Computed values

Compound	Symmetry	Case	Functional	Remark	Heat of formation [eV per atom]
antiperovskite Fe₃GaN	-	FM ordering	revPBE	doubtful: it includes the strain energy of another functional's geometry	-0.06
PbZnTe₂	P4̄m2, tetragonal	-	PBEsol	-	-0.18
TaNb2Si3C6	P3m1	-	PET-MAD-S 1.6 (machine-learned potential)	-	-0.13
SnGeSi₄O₁₂	C2, monoclinic	-	LAK	doubtful: it includes the strain energy of another functional's geometry	-2.61
WTiO₄	Cmmm, orthorhombic	-	PBE	-	-2.40
CdMn₅Se₆	C2/m, monoclinic	-	MACE-MPA-0 (machine-learned potential)	not the ground state	-0.40
TiCrN₂	P6̄m2, hexagonal	-	PBEsol	-	-1.18
InAlSe₃	Cm, monoclinic	-	WC	doubtful: it includes the strain energy of another functional's geometry	-0.62
CuAlC₂O₆	R3̄, rhombohedral	-	r2SCAN	doubtful: it includes the strain energy of another functional's geometry	-1.71
K2Li2GeSe4	Fddd	-	PBE	-	-0.99
LaNdFeO₄	I4mm, tetragonal	-	r2SCAN	doubtful: it includes the strain energy of another functional's geometry	-2.97
ZrCo3B2	P6/mmm	-	PET-OMat-S (machine-learned potential)	-	-0.58
Sc3In2N5	I4/mmm	-	PBEsol	-	-1.14
CdSiN2	P-6m2	-	revTPSS	doubtful: it includes the strain energy of another functional's geometry	1.09
defect chalcopyrite CdGa2Te4	I-4	-	r²SCAN+rVV10	doubtful: it includes the strain energy of another functional's geometry	-0.43
CdHgS₂	P3m1, trigonal	P3m1 chemical order, 33% hetero-pairs	PET-MAD-S 1.6+D3(BJ) (machine-learned potential)	-	-0.56